Computed values

PBEsol run on WTe2, isolated sheet, +2% in-plane uniaxial strain perpendicular to the shortest lattice vector finished: E_vac − EF = 4.45 eV
PBEsol run on VSn2PtS8, sheet, -0.8% biaxial strain in its plane finished: E_vac − EF = 6.13 eV